Computed values

BaEu(OH)2Cl2 [No. 156] was studied in r²SCAN, where its formation energy equals -2.3 eV per atom.
Within r²SCAN, Ti2InC (titanium indium carbide) [No. 166] is found to have a formation energy of -0.8 eV per atom.
Within r²SCAN, the Ta-Ni-Pt compound Ta2NiPt9 [No. 123] is found to have a formation energy of -0.6 eV per atom.
Within r2SCAN+rVV10, Hg(ClO4)2·6H2O [P-3m1] is found to have a formation energy of -0.7 eV per atom.
Within r2SCAN+rVV10, Cs2AgNp3S8 (cesium silver neptunium sulfide) [No. 1] is found to have a formation energy of -1.5 eV per atom.
Within r²SCAN, Sc3Zr2TiN6 [C2/m] is found to have a formation energy of -2.1 eV per atom.
CsCdCo2Cl8 [P-1] was studied in r2SCAN+U+rVV10, where its formation energy equals -1.2 eV per atom.
Within r2SCAN+rVV10, SrYbAsI [No. 160] is found to have a formation energy of -1.6 eV per atom.
TbPt2Ge2 (terbium platinum germanide) [No. 129] was studied in r²SCAN, where its formation energy equals -1.0 eV per atom.
Within r2SCAN+U+rVV10, Cs2PbNiBr6 (cesium lead nickel bromide) [No. 225] is found to have a formation energy of -1.3 eV per atom.
NbMoIr6 [P-6m2] was studied in r²SCAN, where its formation energy equals -0.5 eV per atom.
the Zr-Mn-Rh compound Zr4Mn3Rh [No. 47] was studied in r²SCAN, where its formation energy equals -0.2 eV per atom.
Within r²SCAN, the Ca-Cu compound CaCu3 [No. 166] is found to have a formation energy of -0.1 eV per atom.
the Ir-Pt-Bi compound IrPtBi6 [No. 12] was studied in r2SCAN+rVV10, where its formation energy equals -0.1 eV per atom.
Dy2Ni3B6 (dysprosium nickel boride) [No. 65] was studied in r²SCAN, where its formation energy equals -0.6 eV per atom.
Within r²SCAN, Hf2Ti4C3S3 [C2/c] is found to have a formation energy of -1.4 eV per atom.